[HSE06 hybrid DFT] 4H-SiC, vanadium atom occupying a Si lattice site next to a H interstitial, at a hexagonal (h) Si lattice site, total spin moment 2 μB in the 0 charge state and 1 μB in the -1 charge state, a metastable rather than ground state in the 0 charge state (remark: a lower electronic state was found; such values missed their lab check): structural relaxation energy of the q = 0 state from the atomic positions of the q = -1 state = 1.69 eV, structural relaxation energy of the q = -1 state from the atomic positions of the q = 0 state = 1.45 eV